Simulation summary

PuMgNi4 (F-43m), element: H; r2SCAN meta-GGA; avg. E_bind of H inserted into the host 0.20 eV
TmPt3 (Pm-3m), element: H; r2SCAN meta-GGA; avg. E_bind of H inserted into the host -0.07 eV
La2Ni3Rh (R-3m), element: H; r2SCAN meta-GGA; avg. E_bind of H inserted into the host 0.27 eV
orthorhombic Ca2Si, element: H; r2SCAN meta-GGA; avg. E_bind of H inserted into the host 0.33 eV